| compound | symmetry | case | theory | remark | result |
|---|---|---|---|---|---|
| Ca2AlO4 | I4/mmm, tetragonal | - | hybrid DFT (HSE06) | - | mean density of states in a window of roughly ±0.4 eV centred on EF 0.529 states/eV per atom |
| VAu | P21/m | (010) surface, 5.5 Å film | PBEsol+D3(BJ)-ATM | - | mean density of states in a window of roughly ±0.2 eV centred on EF 0.815 states/eV per atom |
| Sr3BiS4 | I4/mmm, tetragonal | (100) slab, thickness t = 15.0 Å | DFT (PBEsol) | - | mean density of states in a window of roughly ±0.2 eV centred on EF 0.152 states/eV per atom |
| PtFeO2 | R-3m, rhombohedral | (11-20) slab, thickness t = 6.9 Å | hybrid DFT (HSE06) | - | work function φ 4.22 eV |
| RbKMg2Bi2 | P4mm, tetragonal | - | PET-OMAD-S (machine-learned potential) | - | Voigt–Reuss–Hill shear modulus 11.46 GPa; E_VRH 28.66 GPa; stiffness matrix element C11 41.75 GPa; stiffness matrix element C12 9.71 GPa; stiffness matrix element C13 11.25 GPa; stiffness matrix element C33 26.87 GPa |
| Mg2La3In4 | C2/m, monoclinic | (010) slab, thickness t = 9.9 Å | r²SCAN+D3(BJ) | doubtful: it includes the strain energy of another functional's geometry | γ_surf 1.11 J/m2 |
| CaZr2TeO8 | Cmmm, orthorhombic | O-site Cl (Cl(O)) (next to 1 Ca, 1 Te and 1 Zr), substitution level 1/16 | r²SCAN+D3(BJ) | - | theoretical energy gap between occupied and unoccupied states 0.000 eV |
| Ti6ZnTe2 | P-62m | (10-10) surface, 6.1 Å film | DFT (PBEsol) | - | γ_surf 1.46 J/m2 |
| Mn2FePdNi2 | P4mm | (110) surface, 3.9 Å film | DFT (PBEsol) | - | γ_surf 2.10 J/m2 |
| Mg3Y3PtAgAl | P-6, hexagonal | - | hybrid DFT (HSE06) | - | mean density of states in a window of roughly ±0.4 eV centred on EF 0.484 states/eV per atom |
| KNaZnSe2 | C2/c, monoclinic | - | DFT (r2SCAN) | - | average volume per atom 27.8 Å3/atom |
| La2ZnTiO6 | P21/c | (010) surface, 8.4 Å film | DFT (r2SCAN) | - | conduction band minimum below the vacuum level 2.60 eV |
| SrAlGaS4 | I222 | - | DFT (r2SCAN) | - | Voigt–Reuss–Hill shear modulus 25.31 GPa; E_VRH 62.66 GPa; ΔH_mix relative to SrAl2S4 (I422) and SrGa2S4 (I422) 1.346 meV per atom; polycrystalline Poisson's ratio ν (Hill average) 0.238; polycrystalline longitudinal sound velocity 4.847 km s⁻¹; isotropic aggregate VS 2.843 km s⁻¹ |
| orthorhombic cadmium diphosphide | - | P-site Sn (Sn(P)) (site 2 of 2), substitution level 1/16 | DFT (r2SCAN) | - | energy of substitution 1.42 eV |
| Li2InGaS4 | I-4 | - | DFT (PBEsol) | - | static dielectric constant ε0 8.0 |
| Ca3Cu2Zn2P4 | P-3m1 | neutral Zn-on-Ca antisite (next to 6 Cu and 6 P), 33-atom cell | DFT (PBEsol) | - | theoretical energy gap between occupied and unoccupied states 0.000 eV |